DFT results

gallium antimonate (space group P21212) | r2SCAN+rVV10 | calculated density: 6.72 g/cm3 | cohesion energy: 4.73 eV atom⁻¹ [measured: GaSbO4 (tetragonal, P42/mnm): density = 6.57 g/cm³ (powder, from lattice parameters, X-ray density)]